First-principles data

Within LDA, Ga$_{Sn}$ in α-SnO (sublattice concentration 1/16) (remark: doubtful: it includes the strain energy of another functional's geometry) is found to have a substitution energy of 0.26 eV.

Within LDA, Sb$_{Sn}$ in monoclinic ordered Sn$_{0.5}$Ge$_{0.5}$BrI (P2/m, no. 10) (sublattice concentration 1/4) (remark: doubtful: it includes the strain energy of another functional's geometry) is found to have a substitution energy of 1.67 eV.

Br substituting for Se in WSSe (P-3m1) (1 in 8) was studied in rev-vdW-DF2, where its substitution energy equals 1.28 eV.

Bi$_{Si}$ in hexagonal SiO$_2$ (P6$_3$22, no. 182) (sublattice concentration 1/12) was studied in LDA (remark: doubtful: it includes the strain energy of another functional's geometry), where its substitution energy equals 7.39 eV.

Within PBEsol, Sb$_{Sn}$ (site 2 of 2) in orthorhombic ordered Sn$_{0.75}$Ge$_{0.25}$O$_2$ (Cmmm, no. 65) (sublattice concentration 1/6) (remark: doubtful) is found to have a substitution energy of 1.33 eV.

Zn substituting for B in BSb (F-43m) (1 in 27) was studied in PET-OMat-S+D3(BJ) (machine-learned potential), where its substitution energy equals 0.84 eV.

Zn$_{Cu}$ in Cu (sublattice concentration 1/27) was studied in PBEsol (remark: doubtful), where its substitution energy equals -0.19 eV.

Within MACE-MPA-0 (machine-learned potential), Cd substituting for In (site 2 of 2) in In3GaP4 (Amm2) (1 in 12) is found to have a substitution energy of 0.26 eV.

O$_{N}$ in tetragonal Ga$_2$NP (P$\bar{4}$m2, no. 115) (sublattice concentration 1/8) was studied in PBE+D3 (remark: doubtful: it includes the strain energy of another functional's geometry), where its substitution energy equals -1.67 eV.

Within PBE, B$_{Si}$ (site 3 of 5) in monoclinic ordered Si$_{2.5}$Ge$_{0.5}$C$_2$ (Cm, no. 8) (sublattice concentration 1/15) (remark: doubtful: it includes the strain energy of another functional's geometry) is found to have a substitution energy of -0.01 eV.

N$_{O}$ in MgO (sublattice concentration 1/16) was studied in r²SCAN+D4, where its substitution energy equals 6.40 eV.

Bi$_{Cd}$ in tetragonal ordered Cd$_{0.25}$Hg$_{0.5}$Zn$_{0.25}$Te (I$\bar{4}$, no. 82) (sublattice concentration 1/4) was studied in PET-OMAD-S (machine-learned potential), where its substitution energy equals 1.17 eV.

Within PBEsol, Hf$_{Ta}$ in tetragonal TaNb$_2$WRu$_2$ (P4mm, no. 99) (sublattice concentration 1/4) is found to have a substitution energy of -0.43 eV.

Within PBE, Au substituting for Mn in NiAs-type MnSe (P63/mmc) (1 in 18) is found to have a substitution energy of 1.61 eV.

Cd substituting for Na in NaMo3S3 (P63/m) (1 in 4) was studied in PET-OMat-S (machine-learned potential), where its substitution energy equals 1.98 eV.

Al$_{Ni}$ in cubic ScNi$_2$ (Fd$\bar{3}$m, no. 227) (sublattice concentration 1/16) was studied in PBE, where its substitution energy equals -0.42 eV.

Bi$_{V}$ in orthorhombic HfVO$_4$ (Pmn2$_1$, no. 31) (sublattice concentration 1/4) was studied in PBE, where its substitution energy equals 3.37 eV.

Ag$_{Pb}$ in a sheet of PbSb$_2$Te$_4$ (sublattice concentration 1/4) was studied in MS2 (remark: doubtful: it includes the strain energy of another functional's geometry), where its substitution energy equals 1.05 eV.

Within PET-MAD-S 1.6 (machine-learned potential), Cl$_{S}$ (site 3 of 5) in monoclinic ordered TaMoS$_{2.5}$Te$_{1.5}$ (Cm, no. 8) (sublattice concentration 1/10) (remark: doubtful: it includes the strain energy of another functional's geometry) is found to have a substitution energy of -0.22 eV.

Sb substituting for Se (site 1 of 2) in Cd3Se2Te (P21) (1 in 8) was studied in PET-OMat-S (machine-learned potential), where its substitution energy equals 1.83 eV.

Cl$_{Te}$ (next to 3 Mo) in hexagonal ordered W$_{0.5}$Mo$_{0.5}$Te$_2$ (P$\bar{6}$m2, no. 187) (sublattice concentration 1/16) was studied in rev-vdW-DF2, where its substitution energy equals -0.14 eV.

Within PET-OMat-S (machine-learned potential), I$_{S}$ (site 2 of 2) in monoclinic ordered CdS$_{0.4}$Se$_{0.2}$Te$_{0.4}$ (Cm, no. 8) (sublattice concentration 1/6) is found to have a substitution energy of 0.33 eV.

Within PET-OMat-S (machine-learned potential), a vanadium dopant on a Mo site (site 2 of 3) in trigonal TaMoN$_2$ (P3, no. 143) (sublattice concentration 1/9) is found to have a substitution energy of -1.55 eV.

Sb$_{S}$ (site 4 of 5) in trigonal ordered W$_{0.5}$Mo$_{0.5}$S$_{1.25}$Se$_{0.75}$ (P3m1, no. 156) (sublattice concentration 1/15) was studied in r²SCAN+D3(BJ), where its substitution energy equals 2.89 eV.

Within revPBE, N$_{C}$ in rhombohedral ordered Hf$_{0.5}$Zr$_{0.5}$C (R$\bar{3}$m, no. 166) (sublattice concentration 1/14) (remark: doubtful: it includes the strain energy of another functional's geometry) is found to have a substitution energy of -2.09 eV.

Ti$_{Ta}$ in orthorhombic ordered Ta$_{0.5}$Nb$_{0.5}$N (Cmc2$_1$, no. 36) (sublattice concentration 1/8) was studied in r²SCAN, where its substitution energy equals -0.47 eV.

Within LDA, Zr substituting for Hf in HfTaC2 (R-3m) (1 in 7) (remark: doubtful) is found to have a substitution energy of 0.09 eV.

Within PBE, Au$_{Hg}$ in monoclinic Hg$_2$ZnTe$_3$ (C2, no. 5) (sublattice concentration 1/8) is found to have a substitution energy of 0.47 eV.

Within PBEsol, In$_{Sn}$ (site 2 of 2) in rhombohedral NaBiSn$_2$O$_6$ (R3, no. 146) (sublattice concentration 1/6) is found to have a substitution energy of 1.47 eV.

Bi$_{Si}$ in fluorite-type NiSi$_2$ (sublattice concentration 1/16) was studied in WC (remark: doubtful: it includes the strain energy of another functional's geometry), where its substitution energy equals 2.84 eV.

P$_{O}$ (site 1 of 9) in monoclinic La$_5$YO$_9$ (Cm, no. 8) (sublattice concentration 1/18) was studied in PBE (remark: doubtful: it includes the strain energy of another functional's geometry), where its substitution energy equals 5.48 eV.

Nb at the Hf position in HfTaS3Se (No. 156) (sublattice concentration 1/4) was studied in optB88-vdW (remark: doubtful: it includes the strain energy of another functional's geometry), where its substitution energy equals 1.93 eV.